Q: What does HSE06+D3(BJ) give for Bi2AsP5S12 (No. 6) (remark: doubtful: it includes the strain energy of another functional's geometry)?
A: The energy of mixing from BiAs3S6 and BiP3S6 in the P21/m structure is 0.125 meV/atom.